Computed values

GaAlB₄ (No. 71) by DFT-r2SCAN -> ΔH_f 0.20 eV per atom
HfTaMn2 (I41/amd) by DFT-PBEsol -> ΔH_f -0.23 eV per atom
RhRuTi₆ (No. 139) by MS-PBEl -> ΔH_f -0.42 eV per atom
AuK₄I₂Cl (No. 2) by PBEsol+D3 (remark: doubtful: it includes the strain energy of another functional's geometry) -> ΔH_f -1.48 eV per atom
TaHfSi₄C₆ (No. 8) by DFT-PBEsol -> ΔH_f 0.00 eV per atom
VW8 (I4/mmm) by SevenNet-0 (machine-learned potential) -> ΔH_f -0.08 eV per atom
SnFe₅ (No. 164) by DFT-PBEsol -> ΔH_f 0.03 eV per atom
Al2Ge2O7 (P43212) by DFT-PBEsol -> ΔH_f -2.17 eV per atom
BaSiTe₃ (No. 12) by DFT-r2SCAN -> ΔH_f -0.88 eV per atom
Al₂Cu₃RhTi₂ (No. 156) by DFT-HSE06 -> ΔH_f -0.43 eV per atom
RbAlS2 (C2/c) by DFT-HSE06 -> ΔH_f -1.43 eV per atom
Ga₆Sr (No. 221) by DFT-HSE06 (remark: doubtful: it includes the strain energy of another functional's geometry) -> ΔH_f 0.03 eV per atom
InSeS (No. 12) by vdW-DF2 -> ΔH_f -0.46 eV per atom
Co₁₆RuFe (No. 12) by DFT-r2SCAN -> ΔH_f 0.00 eV per atom
BiI (Pm-3m) by PET-OMat-S (machine-learned potential) (remark: doubtful: it includes the strain energy of another functional's geometry) -> ΔH_f 0.20 eV per atom [measured: BiI (C2/m): formation enthalpy -0.289 eV/atom (298 K)]
Ti₃C (No. 62) by r²SCAN+rVV10 -> ΔH_f -0.49 eV per atom
Co6AgCu (C2/m) by DFT-HSE06 (remark: doubtful: the cell isn't fully relaxed) -> ΔH_f 0.01 eV per atom
MnSrSeO₆ (No. 149) by DFT-PBEsol -> ΔH_f -1.75 eV per atom
ReTa₃S₆Se₂ (No. 44) by DFT (LDA) (remark: doubtful: it includes the strain energy of another functional's geometry) -> ΔH_f -1.05 eV per atom
HgN₄H₈Cl₂ (No. 12) by DFT-HSE06 -> ΔH_f -0.29 eV per atom
Nb₁₀Si₇ (No. 162) by PET-OMat-S (machine-learned potential) -> ΔH_f -0.60 eV per atom
GaRe₂C (No. 194) by DFT-r2SCAN -> ΔH_f 0.33 eV per atom
BiScTe (No. 129) by DFT (LDA) -> ΔH_f -0.80 eV per atom
Ca2NiGe2 (C2/m) by MACE-MPA-0 (machine-learned potential) -> ΔH_f -0.60 eV per atom